Simulation summary

## orthorhombic Mg$_5$ZrIr$_6$ (Cmmm, orthorhombic)
DFT-r2SCAN results
mean Bader charge (Mg): 1.62 e
mean Bader charge (Zr): 1.77 e
mean Bader charge (Ir): -1.64 e

## trigonal RbNaUCl$_6$ (P$\bar{3}$1c, trigonal)
r²SCAN+U results
mean Bader charge (Rb): 0.90 e
mean Bader charge (Na): 0.89 e
mean Bader charge (U): 2.45 e
mean Bader charge (Cl): -0.71 e

## hexagonal TbAuIn (P$\bar{6}$2m, hexagonal)
DFT-r2SCAN results
mean Bader charge (Tb): 1.62 e
mean Bader charge (Au): -1.61 e
mean Bader charge (In): -0.01 e

## Ni2Pd9Bi (P4/mmm)
DFT-r2SCAN results
mean Bader charge (Ni): 0.36 e
mean Bader charge (Pd): -0.16 e
mean Bader charge (Bi): 0.70 e

## Y2PdPt3In2 (P3m1)
DFT-r2SCAN results
mean Bader charge (Y): 1.81 e
mean Bader charge (Pd): -0.82 e
mean Bader charge (Pt): -1.30 e
mean Bader charge (In): 0.55 e

## Pd3ZnSb (P21/m)
DFT-r2SCAN results
mean Bader charge (Pd): -0.31 e
mean Bader charge (Zn): 0.44 e
mean Bader charge (Sb): 0.49 e

## orthorhombic Cs$_2$SeOF$_4$ (Cmcm, orthorhombic)
DFT-r2SCAN results
mean Bader charge (Cs): 0.93 e
mean Bader charge (Se): 2.20 e
mean Bader charge (O): -1.11 e
mean Bader charge (F): -0.74 e

## tetragonal TlCl$_2$ (I4$_1$/a, tetragonal)
r²SCAN+rVV10 results
mean Bader charge (Tl): 1.08 e
mean Bader charge (Cl): -0.54 e